Calculated properties

compound; system; theory; remark; result
3-monolayer-thick WS₂ film stacked AbA/BcB/AbA; site letters run upward through the stack, cations lowercase and anions uppercase; LDA; not checked against measurements; "a (fixed at the monolayer value) 3.131 Å; Δφ (electrostatic potential in vacuum, above minus below) 0.0 mV; out-of-plane 2D polarisation (positive upwards) 0.000 pC/m"
monolayer of In₂Se₃ based on the α-In₂Se₃ structure; biaxially strained by -4%, initialized in a polar state and then relaxed, six-coordinate metal layer above the four-coordinate one; LDA; "not checked against measurements; another form is lower than the polar one"; "unit cell length a 3.825 Å; geometric thickness (between the outermost planes of atomic centers) 6.91 Å; height of the middle anion above the metals' mean 0.396 Å; out-of-plane 2D polarisation (positive upwards) -11.38 pC/m; change in electrostatic potential from the vacuum below to the vacuum above -1.285 V; mean in-plane 2D stress (positive if tensile) -4.74 N/m"
5-layer stack of BN in Ab Bc Ab Bc Ab stacking; site letters run upward through the stack, cations lowercase and anions uppercase; r2SCAN+rVV10; -; "a (fixed at the monolayer value) 2.498 Å; Δφ (electrostatic potential in vacuum, above minus below) 0.0 mV; out-of-plane 2D polarisation (positive upwards) 0.000 pC/m"
5-layer stack of WSe2 in AbA BcB CbC BaB AcA stacking; site letters run upward through the stack, cations lowercase and anions uppercase; LDA; not checked against measurements; "a (fixed at the monolayer value) 3.252 Å; Δφ (electrostatic potential in vacuum, above minus below) -198.4 mV; out-of-plane 2D polarisation (positive upwards) -1.757 pC/m"